r²SCAN+U run on manganese iron vanadium oxide (Mn3Fe4V6O24) (P-1, no. 2) (remark: without LO-TO splitting) finished: highest-frequency Γ mode without LO–TO splitting = 963 1/cm
DFT-r2SCAN run on zinc hafnium nitride (ZnHfN2) (P3m1, no. 156) (remark: signs depend on the cell's orientation) finished: piezoelectric stress constant (e15) = 1.10 C/m², piezoelectric stress constant (e22) = -2.04 C/m², piezoelectric stress constant (e31) = 0.04 C/m², piezoelectric stress constant (e33) = -0.48 C/m²
DFT-r2SCAN run on zinc beryllium sulfide (Zn4BeS5) (I-4m2, no. 119), absolute temperature 600 K finished: third-order anharmonic force in classically sampled thermal configurations as a percent of the harmonic force = 27, percent of heat-carrying phonon scattering due to four-phonon processes = 21, tunnelling contribution as a percentage of thermal conductivity = 3
r²SCAN with spin–orbit coupling run on La4N2S3 (C2/m, no. 12), holes finished: absolute Seebeck coefficient S(T = 300 K) at doping level N = 1e+18 cm⁻³ = 600 uV/K, absolute Seebeck coefficient S(T = 300 K) at doping level N = 1e+19 cm⁻³ = 402 uV/K, absolute Seebeck coefficient S(T = 300 K) at doping level N = 1e+20 cm⁻³ = 216 uV/K, absolute Seebeck coefficient S(T = 300 K) at doping level N = 1e+21 cm⁻³ = 88 uV/K
r²SCAN with spin–orbit coupling run on stannite Cu2ZnGeTe4, holes (remark: The undoped crystal's own electrons and holes change the coefficient by 10 μV/K or more up to 10²⁰ per cm³ at 300 K, up to 10²⁰ at 600 K and up to 10²⁰ at 900 K, and the second set's often at heavier doping and lower temperature too. Those values, of which some even have their sign reversed, hang on the overlap, and on giving electrons and holes the same relaxation time. r2SCAN can close a real gap. HSE06 gives these bands a gap of 0.22 eV) finished: absolute Seebeck coefficient S(T = 300 K) at doping level N = 1e+18 cm⁻³ = -5 uV/K, absolute Seebeck coefficient S(T = 300 K) at doping level N = 1e+19 cm⁻³ = -3 uV/K, absolute Seebeck coefficient S(T = 300 K) at doping level N = 1e+20 cm⁻³ = 19 uV/K, absolute Seebeck coefficient S(T = 300 K) at doping level N = 1e+21 cm⁻³ = 34 uV/K
DFT-r2SCAN run on CaAgAsO4 (Cmcm) finished: As a-axis RMS displacement at 298 K = 0.075 Å, rms displacement of As along the b axis at 298 K = 0.073 Å, root mean square atomic displacement (As, ∥ c, 298 K) = 0.086 Å, O a-axis RMS displacement at 298 K = 0.114 Å, rms displacement of O along the b axis at 298 K = 0.105 Å, root mean square atomic displacement (O, ∥ c, 298 K) = 0.109 Å
r²SCAN+rVV10 run on MnSbS2Br (C2/m) finished: E_form = -0.78 eV atom⁻¹
DFT-r2SCAN run on strontium indium niobium oxide (SrInNbO5) (C2/c, no. 15) (remark: has imaginary modes; without LO-TO splitting) finished: highest-frequency Γ mode without LO–TO splitting = 851 1/cm
r²SCAN with spin–orbit coupling run on ordered CuIn0.5Ga0.5Se2 (I-4, no. 82), electrons in the conduction band (remark: The undoped crystal's own electrons and holes change the coefficient by 10 μV/K or more up to 10¹⁸ per cm³ at 600 K and up to 10¹⁹ at 900 K, and the second set's often at heavier doping and lower temperature too. Those values hang on the gap, and on giving electrons and holes the same relaxation time. r2SCAN usually makes a gap too narrow. HSE06 gives these bands a gap of 1.03 eV) finished: absolute Seebeck coefficient S(T = 900 K) at doping level N = 1e+18 cm⁻³ = -131 uV/K, absolute Seebeck coefficient S(T = 900 K) at doping level N = 1e+19 cm⁻³ = -132 uV/K
HSE06 with spin–orbit coupling run on barium silver arsenide (BaAgAs) (P63/mmc, no. 194), holes finished: maximum PF/τ at 300 K with a Seebeck coefficient of at least 100 μV/K in magnitude = 2.6 ×10¹⁰ W/(m K² s)
DFT-r2SCAN run on La3AsO3 (C2/m, no. 12) finished: vibrational Helmholtz energy A_vib at 50 K = 39 meV/atom, vibrational Helmholtz energy A_vib at 100 K = 36 meV/atom, vibrational Helmholtz energy A_vib at 200 K = 18 meV/atom, vibrational Helmholtz energy A_vib at 298 K = -9 meV/atom, vibrational Helmholtz energy A_vib at 600 K = -133 meV/atom, vibrational Helmholtz energy A_vib at 1000 K = -356 meV/atom
DFT-r2SCAN run on yttrium magnesium oxide (Y3MgO) (Pm-3m, no. 221) finished: root-mean-square displacement of Y along one axis at 0 K = 0.041 Å, root-mean-square displacement of Mg along one axis at 0 K = 0.058 Å, root-mean-square displacement of O along one axis at 0 K = 0.059 Å
DFT-HSE06 run on Y2SiO4(CO3) (P-1) finished: high-frequency dielectric constant = 3.18, index of refraction (n) = 1.78, birefringence Δn = 0.083, sub-gap reflectivity R = 0.079, high-frequency polarizability α_∞ = 12.6 Å³ per formula unit; vs lab value: refractive index = 1.824 (iimoriite, at 589 nm, triclinic mineral)
DFT-HSE06 run on sodium tetratitanate (Na2Ti4O9) (C2/m, no. 12) finished: high-frequency dielectric constant = 3.87, index of refraction (n) = 1.97, birefringence Δn = 0.245, sub-gap reflectivity R = 0.106, high-frequency polarizability α_∞ = 21.5 Å³ per formula unit
DFT-r2SCAN run on YInTeO6 (P-31c, no. 163), absolute temperature 300 K finished: third-order anharmonic force in classically sampled thermal configurations as a percent of the harmonic force = 13, percent of heat-carrying phonon scattering due to four-phonon processes = 3, tunnelling contribution as a percentage of thermal conductivity = 3
DFT-r2SCAN run on barium germanide (Ba2Ge) (Pnma, no. 62) finished: Ba a-axis RMS displacement at 298 K = 0.148 Å, rms displacement of Ba along the b axis at 298 K = 0.151 Å, root mean square atomic displacement (Ba, ∥ c, 298 K) = 0.142 Å, Ge a-axis RMS displacement at 298 K = 0.142 Å, rms displacement of Ge along the b axis at 298 K = 0.139 Å, root mean square atomic displacement (Ge, ∥ c, 298 K) = 0.136 Å